Simulation summary

Ta16Al7GaO48 (Fmmm) / r2SCAN meta-GGA / formation energy: -3.02 eV per atom
GaIn3Sb4 (P-43m), H in an interstitial position / the study of a defect in HSE06 (with r2SCAN+rVV10's lattice and size correction) / formation energy of interstitial H⁺ at the valence-band top, from H2 gas, by HSE06: 1.42 eV